Calculated properties

r²SCAN gives lithium gold selenide (Li3AuSe2) in #132 an energy of formation of -1.07 eV/atom.
r2SCAN+rVV10 gives spinel Lu2CdSe4 an energy of formation of -1.71 eV/atom.
r2SCAN+rVV10 predicts that lanthanum manganese antimonide (La3MnSb5) in #193 has an energy of formation of -1.04 eV/atom.
r2SCAN+rVV10 predicts that SrLu2PtO5 in P4/mbm has an energy of formation of -2.97 eV/atom.
r²SCAN gives copper iron chromium sulfide (CuFe2CrS5) in #62 an energy of formation of -0.66 eV/atom.
r²SCAN gives nickel iron tin sulfide (NiFe2SnS6) in #164 an energy of formation of -0.49 eV/atom.
r2SCAN+rVV10 predicts that KOH·3H2O in Cmm2 has an energy of formation of -1.17 eV/atom.
In the lab, NH4F (P63mc) shows a formation enthalpy of -463.9 kJ/mol (solid, 298 K). GGA-PBE predicts that ammonium fluoride in #186 has an energy of formation of -0.92 eV/atom.